CaRb$_{2}$H$_{4}$, (001)-oriented film, about 15 Å thick, with F for the outermost H by rev-vdW-DF2 -> ionization energy 3.76 eV
B$_{6}$P$_{5}$N (space group P31m, no. 157) by LDA -> hole eff. mass (directional harmonic avg.) 0.393 m0
GaFe$_{3}$ (space group P4/mmm, no. 123), under -0.75% of biaxial strain in the (001) plane by PBEsol -> length of lattice vector a 3.591 Å, cell length c 3.608 Å
W$_{3}$MoS$_{8}$ (space group Imm2, no. 44), neutral vacancy on the W sublattice (site 1 of 2), 24-atom cell by PBE+D3(BJ) (remark: doubtful: the moment doesn't fit the electron count, so bands are partly filled on this k-mesh) -> total spin magnetic moment of the cell 1.718 μ_B, largest single-site spin moment (m$_{max}$) 0.222 μ_B
polar orthorhombic zirconia, neutral vacancy on the O sublattice (4-fold site), 24-atom cell, O-rich by MACE-MPA-0 (machine-learned potential) -> ΔE$_{f}$ 6.04 eV
Bi$_{2}$AlIn(010) surface (space group Amm2, no. 38), 9.1 Å film by PBEsol -> theoretical energy gap 0.00 eV
Hg2ZnTe3 (space group C2), neutral O interstitial, 24-atom cell, from the pure elements by r2SCAN -> ΔE$_{f}$ -0.99 eV
TiSi4C5 (space group R3m) by rSCAN -> theoretical maximum gap around the Fermi energy 1.091 eV, theoretical ε(lowest unoccupied) − ε(highest occupied) 1.091 eV
AlTaCSi (space group R3m), (11-20) surface, 7.6 Å film by revPBE -> WF 3.98 eV
TiSiN$_{2}$O (space group Cm, no. 8) by PBE -> calculated density 2.990 g/cm^3, ⟨d$_{NN}$⟩ 1.731 Å, length of lattice vector a 5.365 Å, b lattice parameter 9.617 Å, cell length c 5.239 Å, angle β between the conventional lattice vectors a and c 99.61 °
NaCl-type silver chloride(001) surface, 10.9 Å film by PBEsol -> ⟨d$_{NN}$⟩ 2.692 Å, height difference between the highest and lowest nuclei in the film 8.350 Å, minimum nearest-neighbour distance 2.665 Å
Ge3C (space group P63mc), neutral Cu interstitial, 32-atom cell, Ge-rich by PBEsol -> ΔE$_{f}$ 1.79 eV
Ge$_{2}$Si$_{3}$ (space group C2/m, no. 12) by PBEsol -> theoretical maximum gap around the Fermi energy 0.400 eV, theoretical ε(lowest unoccupied) − ε(highest occupied) 0.400 eV
FeIr3 (space group Pm-3m) by revPBE (remark: doubtful) -> near-Fermi-level density of states (DOS, window half-width ≈ 0.2 eV) 1.105 states/eV per atom, average electron speed at the Fermi level 5.188 10⁵ m/s
GaInP$_{2}$(11$\bar{2}$0) surface (space group P3m1, no. 156), 6.0 Å film by PET-MAD-S 1.6 (machine-learned potential) -> surface energy per unit area 0.71 J m-2
CuPt-ordered GaInSb$_{2}$(11$\bar{2}$0) surface, 4.5 Å film by PET-MAD-S 1.6+D3(BJ) (machine-learned potential) -> surface energy per unit area 0.52 J m-2
rock-salt SnSb (space group Fm-3m), Si substituting for Sb, 1 in 16 by revPBE (remark: doubtful: it includes the strain energy of another functional's geometry) -> ΔE$_{sub}$ 1.00 eV
FeSb$_{2}$ (iron diantimonide) (space group Pnnm, no. 58), (001) slab, 4.7 Å film by PBE (remark: doubtful) -> near-Fermi-level density of states (DOS, window half-width ≈ 0.2 eV) 1.103 states/eV per atom
Si$_{8}$C$_{5}$Ge$_{3}$ (space group P$\bar{4}$, no. 81) by PBE -> theoretical ε(lowest unoccupied) − ε(highest occupied) 0.190 eV
Sn$_{2}$SiGeO$_{8}$ (space group Pmmm, no. 47) by r2SCAN -> bulk modulus K 239 GPa
zincblende boron phosphide(110) surface, 6.4 Å film by WC (remark: doubtful: it includes the strain energy of another functional's geometry) -> surface energy per unit area 2.13 J m-2
PtAuSn3Ge5 (space group P1) by PBEsol -> near-Fermi-level density of states (DOS, window half-width ≈ 0.4 eV) 0.376 states/eV per atom, energy relative to the composition-weighted average of PtAuSn$_{8}$ and PtAuGe$_{8}$ in their C222 forms 8.233 meV atom⁻¹
In2Ga2AsSc3N8 (space group Pm) by SCAN (remark: doubtful: it includes the strain energy of another functional's geometry) -> energy relative to the composition-weighted average of In$_{2}$Ga$_{3}$Sc$_{3}$N$_{8}$ and In$_{2}$As$_{3}$Sc$_{3}$N$_{8}$ in their Pm forms 47.84 meV atom⁻¹
CaZn2Sb2, (10-11) film, about 14 Å thick, with Sn for the outermost Zn by vdW-DF-cx -> electron affinity 3.13 eV
Hf3ZrCN3 (space group Amm2) by PBE+SOC (remark: doubtful: it includes the strain energy of another functional's geometry) -> heat of formation -1.55 eV atom⁻¹
Ce2TeI2 (space group R-3m), sheet, 2 layers by LDA (VWN) -> net magnetization 0.45 μB/atom
AlGaP$_{2}$ (space group Cm, no. 8) by PBE -> length of lattice vector a 20.16 Å, b lattice parameter 3.887 Å, cell length c 6.389 Å, angle β between the conventional lattice vectors a and c 90.00 °
AlGaAs$_{2}$ (space group P$\bar{4}$m2, no. 115), substitutional Sn impurity at the Al site, under +2% of biaxial strain in the (001) plane, 1 in 8 by PBE+D3 (remark: doubtful: it includes the strain energy of another functional's geometry) -> ΔE$_{sub}$ 1.49 eV
ZnCdO$_{2}$(11$\bar{2}$0) surface (space group P3m1, no. 156), 5.1 Å film by LDA -> theoretical energy gap 1.11 eV
wolframite-type manganese molybdate (space group P2/c, no. 13) by PBE (remark: not the ground state) -> largest single-site spin moment (m$_{max}$) 4.164 μ_B
zinc-blende CdS (space group F-43m), (110) surface, 10.5 Å film by PET-OMat-S+D3(BJ) (machine-learned potential) -> surface energy per unit area 0.56 J m-2
Mg2CoRhNi4C2 (space group I4/mmm) by PBEsol -> volume per atom 11.0 Å3/atom